| Compound | Symmetry | System | Functional | Remark | Result |
|---|---|---|---|---|---|
| AuS2TaO7 | Cmcm | - | MACE-MPA-0+D3(BJ) (machine-learned potential) | - | lowest optical phonon at the zone centre (negative if imaginary) -102.9 cm⁻¹ |
| Ta4Te7S | Pm | +1.5% biaxial strain in the (001) plane | optB88-vdW | - | density of states within about 0.4 eV of the Fermi level 0.553 states/eV per atom |
| In2Ge | Fm-3m | - | LDA | doubtful | density of states within about 0.2 eV of the Fermi level 0.242 states/eV per atom |
| GaAlAs2 | P-4m2 | +1.8% shear strain between [100] and [001] | GW (G0W0 from PBE) | - | computed smallest direct gap 1.738 eV |
| K3CeP2S8 | P2_1/c | - | HSEsol | - | largest spin moment on one atom 0.975 μB |
| chalcopyrite CuTlTe2 | - | - | r2SCANh | doubtful: the k-mesh, or the interpolation on it, may be too coarse | computed smallest direct gap 0.181 eV |
| Hg4ZnSe2Te3 | R3m | +4.5% shear strain between [0001] and [1-100] | HSE | - | computed band gap 0.00 eV |
| CsIBr6 | C2/m | - | HSE | doubtful: it relaxed to a cell whose proportions differ from the given one's by over 8% | computed band gap 2.38 eV |
| Sr2Ca2PBiO | I4mm | - | SevenNet-0+D3(BJ) (machine-learned potential) | - | lowest optical phonon at the zone centre (negative if imaginary) 56.72 cm⁻¹ |
| LaZnIn | P63mc | - | GGA-PBEsol | - | energy of formation -0.50 eV/atom |
| FrKScAgCl6 | F-43m | - | SCAN | - | volume 28.0 Å³/atom |
| SiSe | Fm-3m | - | vdW-DF | - | volume 22.7 Å³/atom |